Computed values

At the r²SCAN+rVV10 level, rock-salt CaO with 2 Ba for Ca in 16 formula units (one quasi-random cell, stress-free, space group Fmmm) (remark: not checked against measurements) shows an ECN of Ca of 5.9, a maximum Ca displacement from the ideal position of 0.09 Å and a maximum O displacement from the ideal position of 0.24 Å.